Formula & Space group & Functional & Remark & Energy relative to the I4mm structure [meV/atom] \\
\hline
HfTiAg & P4/nmm & LAK & doubtful: it includes the strain energy of another functional's geometry & 68.47 \\